DFT results

Crystal  Space group  Theory  Lowest zone-centre optic mode frequency (negative when imaginary) [cm-1]
Ba₂SrAs₂O₈  R3̄m  PET-MAD-S 1.6+D3(BJ) (machine-learned potential)  -29.53